r²SCAN+rVV10 gives orthorhombic La3CuSn2 (Pnma, orthorhombic) an E_form of -0.74 eV atom⁻¹. Experimentally, TiP (P63/mmc) has a formation enthalpy of -283 kJ/mol (hexagonal, 298 K). DFT-r2SCAN predicts that hexagonal titanium phosphide (P6_3/mmc, hexagonal) has an E_form of -1.31 eV atom⁻¹. HSEsol gives rhombohedral NaSr3Be3(BO3)3F4 (R3m, rhombohedral) an E_form of -3.10 eV atom⁻¹. HSEsol gives tetragonal CrBe7Sn8Sb16 (I-4, tetragonal) an E_form of -0.01 eV atom⁻¹.